{"formula": "Ge", "sg": "C2/m", "case": "pressure: 1.5 GPa", "xc": "PBE", "remark": "doubtful: it includes the strain energy of another functional's geometry", "enthalpy relative to the diamond phase [meV/atom]": 287.3}